{"compound": "oxygen interstitial near the heterointerface of an amorphous HfO2 film on amorphous InGaZn4O7", "system": "0.5 Å into the amorphous InGaZn4O7 from interface 1, bonded to 2 O at charge +2, bonded to 2 Hf + 1 Zn at charge -2", "method": "HSE06 hybrid DFT", "remark": "one site in one model; the defect moves or rebonds away from this site; its depth differs with its charge; this method missed its lab check", "+2/0 trap level above the valence band edge of amorphous InGaZn4O7 [eV]": 1.02, "EC − Et (+2/0, a-InGaZn4O7) [eV]": 1.46, "+2/0 trap level above the valence band edge of amorphous HfO2 [eV]": 0.76, "EC − Et (+2/0, a-HfO2) [eV]": 4.80}
{"compound": "amorphous GaZnO_x (Ga/Zn = 5/1)", "system": "H atom (of a hydroxyl; nearest O at 0.991 and 1.83 Å; its O has Ga at 1.89 Å (which has 4 O), Ga at 1.90 Å (4 O)) at interstitial H (charge +1; as a hydroxyl; nearest metals Ga at 2.4 Å, Ga at 2.5 Å, Ga at 2.7 Å, Ga at 3.1 Å and Ga at 3.4 Å)", "method": "HSE06 on r2SCAN geometries", "remark": "such values missed their lab check, which had only other elements; a learned potential made the glass; includes a lasting rearrangement of the glass", "²H quadrupole coupling C_Q (eQV_zz/h) [MHz]": 0.221, "EFG asymmetry parameter η": 0.08}